Simulation summary

| Formula | Space group | Case | Theory | Remark | Result |
|---|---|---|---|---|---|
| InGaZnO4 | P2/m | Li on Zn's site next to Li on Zn's site, an ordered alloy | HSE06 | - | complex binding energy for Fermi energy at mid-gap (positive if bound) -0.40 eV; complex binding energy for Fermi energy at the conduction band edge (positive if bound) -0.40 eV |
| (110) L12 FePt3 surface | - | a half-occupied layer of FePt termination above 2 Pt | r2SCAN | - | magnetic moment within the atomic spheres of the uppermost Fe atoms 3.59 μB |
| LuxSc1−xVO4 (x = 0.625) | I41/amd | disordered solid solution | r2SCAN | - | average Lu–O nearest-neighbor distance 2.32 angstrom; average Sc–O nearest-neighbor distance 2.26 angstrom |
| HIO3 | P212121 | neutral H vacancy, H-rich | r2SCAN+rVV10 | - | E_f 3.08 eV |
| hexagonal InO3Y | P63cm | In_Y, 4b position, fractional coordinates 1/3, 2/3, 0.04 | r2SCAN with HSE06 band edges | - | N_unpaired (q = +2) 0.00; N_unpaired (q = +1) 1; N_unpaired (q = 0) 0.00 |
| zircon-type HfO4Si | - | Si_Hf–La_Hf pair | HSE06 | - | complex binding energy for La_Hf′ + Si_Hf• ⇌ (La_Hf-Si_Hf)× (positive if bound) 0.80 eV; complex binding energy for La_Hf′ + Si_Hf× ⇌ (La_Hf-Si_Hf)′ (positive if bound) 0.34 eV; complex binding energy for La_Hf′ + Si_Hf′ ⇌ (La_Hf-Si_Hf)′′ (positive if bound) 0.11 eV; complex binding energy for La_Hf′ + Si_Hf′′ ⇌ (La_Hf-Si_Hf)′′′ (positive if bound) -0.32 eV |
| Ga2GeSe | I-42d | (110) surface, ending in Ga over GeSe | r2SCAN | - | surface energy per unit area 0.63 J/m^2 |
| Cd2Se3Zn | Imm2 | N_Se, site 2b, x/a = 0, y/b = 0.5, z/c = 0.72 | HSE06 | further charges may be stable | acceptor ionization energy (0/-) 0.06 eV; trap depth Ec − Et (0/-) 1.65 eV |
| Al2As3K3 | P21/m | Si_Al | HSE06 | - | trap level Et − Ev (+/0) 1.61 eV; donor ionization energy (+/0) 0.47 eV; acceptor ionization energy (0/-) 1.70 eV; trap depth Ec − Et (0/-) 0.39 eV |
| ordered Hg0.5Cd0.5Te | P-4m2 | - | r2SCAN+rVV10 | - | average volume per atom 34.7 Å3/atom |
| trirutile-type MgO6Ta2 | - | V_O, lattice site 8j, frac. coords. 0.3 0.3 0.32, grown under conditions where the defect forms most readily | r2SCAN with HSE06 band edges | further charges may be stable | energy of formation for net charge +2 with the electron chemical potential at the VBM -5.09 eV; energy of formation for net charge +1 with the electron chemical potential at the VBM -1.49 eV; energy of formation for net charge 0 with the electron chemical potential at the VBM 2.53 eV |
| FNaO4PY | C2/m | N_O, Wyckoff position 8j (0.19, 0.32, 0.65) | r2SCAN with HSE06 band edges | - | acceptor ionization energy (0/-) 2.93 eV; trap depth Ec − Et (0/-) 4.58 eV |
| HgCdTeSe | R3m | F on Te's site | HSE06 | - | trap level Et − Ev (+/0) 0.40 eV; donor ionization energy (+/0) 0.00 eV |
| (01-12) Ba3In4O9 surface | R32 | BaO termination above O and, on the other side, O termination above Ba | r2SCAN | - | mean surface energy γ 0.81 J/m^2; energy of occupied surface states above the valence band maximum 0.16 eV; average of the principal surface stresses (mean of both faces, tension positive) 1.1 N/m |
| Ge5Ti6 | Ibam | Ge–Ti exchange defect, charge: 0 | r2SCAN | - | defect formation energy E_form of a closely spaced antisite pair 3.64 eV |
| LiB13C2 | Imma | (010) surface, ending in half a plane of LiB over B | r2SCAN | - | displacement of surface lithium atoms away from the middle of the slab -0.42 angstrom; displacement of surface boron atoms away from the middle of the slab -0.41 angstrom |